compound, space group, case, method, result
MgSnS2, P4/mmm, "(110) surface, 8.4 Å film", PBE, mean distance to the nearest neighbour 2.648 Å; distance between the film's outermost nuclei 5.708 Å; shortest distance between two atoms 2.481 Å
HfSn3S8, C2/m, "sheet, 1 layer", r²SCAN+D3(BJ), mean distance to the nearest neighbour 2.556 Å; height between the outermost atoms 2.958 Å; lattice constant a 3.646 Å; lattice constant b 12.69 Å